First-principles data

Compound; Space group; System; Theory; Calculated VBM–CBM gap [eV]
Mo4Ta (110) surface; I4/m; 14.9-Å-thick slab; rev-vdW-DF2; 0.00